Simulation summary

Calculations on MgScAg4 (F-43m) with WC yield an electronic DOS in a window of about ±0.4 eV centered on the Fermi energy of 0.560 states/eV per atom.
Calculations on ScZrSnN (P-3m1) (with the lattice vectors of ScTiSnN) with hybrid DFT (HSE06) yield an electronic DOS in a window of about ±0.2 eV centered on the Fermi energy of 0.248 states/eV per atom.
Calculations on RbInSe (Cmcm) with DFT-PBEsol yield a lowest zone-centre optic mode frequency (negative when imaginary) of 41.29 cm-1.
Calculations on HfMoSn2S8 (C2/m) (under an applied pressure of 1 GPa) with HSE03 yield an electronic DOS in a window of about ±0.4 eV centered on the Fermi energy of 0.332 states/eV per atom.
With DFT (r2SCAN), we obtain for Pb4CdSTe4 (R-3m) (under an applied pressure of 8 GPa) a lowest zone-centre optic mode frequency (negative when imaginary) of 40.33 cm-1.
With PET-MAD-S 1.6 (machine-learned potential), we obtain for Au2HgGeTe4 (I-42m) (+0.5% uniaxial strain along [100]) an E(ε) − E(0) of 0.050 meV per atom and a uniaxial tensile stress (negative in compression) of 0.109 GPa.
With BEEF-vdW, we obtain for In2Te5(I) (Cc) a CBM effective mass of 0.24 m0.
With PET-OMat-S (machine-learned potential), we obtain for TiRh2Al3 (P4/mmm) ((001) biaxial strain, ε = -0.75%) an atomic volume of 14 Å³/atom.
Calculations on Ir4Cu3 (R3) (under an applied pressure of 20 GPa) with CHGNet 0.3.0 (machine-learned potential) yield an atomic volume of 13 Å³/atom.
With hybrid DFT (HSE06), we obtain for CsKAuAs (Ama2) a calculated electronic band gap of 1.7 eV.
With SevenNet-l3i5 (machine-learned potential), we obtain for Ca2AlGaO5 (Cm) an enthalpy of formation of -2.7 eV per atom.
With DFT-PBEsol, we obtain for palladium ditelluride (P-3m1) (uniaxial strain ε = -2% along [11-20]) an electronic DOS in a window of about ±0.2 eV centered on the Fermi energy of 0.487 states/eV per atom, an average electron speed at the Fermi level of 6.744 10⁵ m/s, an E(ε) − E(0) of 2.327 meV per atom and a uniaxial tensile stress (negative in compression) of -1.534 GPa.